First-principles data

LiMg3 intermetallic (space group Fm-3m)
functional: anisotropic Eliashberg theory in PBEsol
superconducting temperature by anisotropic Eliashberg theory: 0.0 K

Hf2IrCuSn2 (space group I-42d)
functional: r2SCAN meta-GGA
volume: 20.3 Å³/atom

Si3P2 (space group P3m1)
functional: r2SCAN meta-GGA
hole mass in the heaviest direction: 1.38 mₑ
holes' distance to the next band at their edge: 0.06 eV
electrons' least distance to the next band, among the states near their edge: 0.05 eV
holes' least distance to the next band, among the states near their edge: 0.00 eV
distance from the electrons' edge to the other spin's: 0.00 eV
distance from the holes' edge to the other spin's: 0.00 eV

hexagonal perovskite Ba5Nb4O15
functional: r²SCAN+rVV10
change of the mean refractive index with pressure: 3.59 10⁻³ per GPa
largest stress-optic coefficient: 5.64 per TPa
largest acousto-optic figure of merit for longitudinal sound: 1.51 10⁻¹⁵ s³/kg
largest Brillouin figure n⁷p²/ρv: 103 10⁻⁹ m² s/kg

ZnBeGe2N4 (space group Pc)
functional: r²SCAN+rVV10
energy of formation: -0.59 eV/atom

LiCN (space group Pnma)
functional: r2SCAN meta-GGA
energy of formation: -0.33 eV/atom
experiment: formation enthalpy -121 kJ/mol

Pa2O2N (space group P-3m1)
functional: DFT (PBEsol)
logarithmic mean energy of the phonons that couple: 23.6 meV
product of λ and the phonons' mean square energy: 319 meV²

UO2Br2 (space group Cmmm)
functional: r²SCAN+rVV10 with independent particles and HSE06's gap, at long wavelengths
long-wave birefringence by independent particles: 0.177
long-wave refractive index by independent particles: 1.94